DFT results

Calculations on ordered ZnSn$_{0.5}$Ge$_{0.5}$As$_{2}$ in I$\bar{4}$ with DFT-PBEsol yield a formation energy of -0.13 eV per atom. With MACE-MPA-0 (machine-learned potential), we obtain for Fe$_{5}$Si$_{2}$Ge in I4/mmm a formation energy of -0.24 eV per atom. With DFT-PBEsol, we obtain for Co$_{7}$Ru$_{5}$ in P3m1 a formation energy of 0.12 eV per atom. Calculations on TaZr$_{3}$N$_{2}$ in Cmcm with hybrid DFT (HSE06) (remark: doubtful: it includes the strain energy of another functional's geometry) yield a formation energy of -1.23 eV per atom. Calculations on Ag$_{3}$Ca$_{3}$As$_{2}$P in P$\bar{6}$2m with DFT (r2SCAN) yield a formation energy of -0.89 eV per atom. With SevenNet-l3i5 (machine-learned potential), we obtain for ordered Ni$_{2}$AlSi$_{2.5}$Ge$_{0.5}$ in P1 a formation energy of -0.41 eV per atom. Calculations on Ca$_{4}$Po$_{3}$Te in Pm$\bar{3}$m with GAM yield a formation energy of -1.05 eV per atom. Calculations on Ga$_{2}$Mg$_{6}$N in Fm$\bar{3}$m with PET-OMAD-S (machine-learned potential) yield a formation energy of -0.30 eV per atom. Calculations on MoTi$_{3}$Hf$_{2}$Si$_{4}$ in Pm with vdW-DF-C09 (remark: doubtful: it includes the strain energy of another functional's geometry) yield a formation energy of -0.78 eV per atom. With hybrid DFT (HSE06), we obtain for SrCoGe2O6 in C2/c a formation energy of -2.04 eV per atom. Calculations on YScIrNi in F-43m with DFT (r2SCAN) yield a formation energy of -0.70 eV per atom. Calculations on Cu$_{2}$ZrSi$_{2}$ in I4/mmm with DFT (LDA) (remark: doubtful: it includes the strain energy of another functional's geometry) yield a formation energy of -0.54 eV per atom. With rVV10, we obtain for a freestanding sheet of ZrS$_{2}$Br$_{2}$ in P$\bar{1}$ (1L nanosheet) a formation energy of -1.35 eV per atom. With MACE-MPA-0 (machine-learned potential), we obtain for AlScY$_{2}$O$_{6}$ in R$\bar{3}$ a formation energy of -3.51 eV per atom. With RPA@r2SCAN, we obtain for InVO4 in I41/a a formation energy of -2.11 eV per atom. Calculations on a freestanding sheet of gamma-indium(II) selenide (1L nanosheet) with r2SCAN+D3(BJ) yield a formation energy of -0.61 eV per atom. Calculations on AgNbHf in P4/nmm with r2SCAN+SOC (remark: doubtful: it includes the strain energy of another functional's geometry) yield a formation energy of -0.08 eV per atom. With DFT-PBEsol, we obtain for RuFe$_{3}$Sc$_{2}$C$_{2}$P$_{2}$ in Cm a formation energy of -0.75 eV per atom. Calculations on MnAgCuSiS$_{4}$ in I$\bar{4}$ with SCAN (remark: doubtful: it includes the strain energy of another functional's geometry) yield a formation energy of -0.66 eV per atom. With MACE-MPA-0 (machine-learned potential), we obtain for Pt$_{11}$PdHf$_{2}$Sc$_{2}$ in I4/mmm a formation energy of -1.09 eV per atom. Calculations on ordered HfAl$_{0.5}$Ga$_{2.5}$ in Cmmm with MACE-MPA-0 (machine-learned potential) yield a formation energy of -0.38 eV per atom. With DFT-PBEsol, we obtain for BaPbAl4S8 in P422 a formation energy of -1.23 eV per atom. With PET-OMAD-S (machine-learned potential), we obtain for ordered InTa$_{0.5}$Nb$_{0.5}$N$_{2}$ in P$\bar{6}$m2 a formation energy of -0.47 eV per atom. With DFT (r2SCAN), we obtain for PtPdV6SiGe3 in Pm a formation energy of -0.33 eV per atom.